Crystal	Symmetry	Theory	Result
orthorhombic Cr2C	Pnnm	r2SCAN+SOC	orbital moments (spins along c, Cr) -0.010 μB; orbital moments (spins along a, Cr) -0.008 μB
tetragonal Ti2Ni2Pt2ZnAl	P-4m2	r²SCAN	field gradient Vzz (Pt) -2.06 ×10²¹ V/m²; field gradient's asymmetry (Pt) 0.90
orthorhombic Zn2SnGeN4	Pmn21	r²SCAN	powder d 2.57 pm/V
α-SnWO4	-	HSE06+SOC	undoped carriers of each sign (900 K) 1.6e+15 per cm³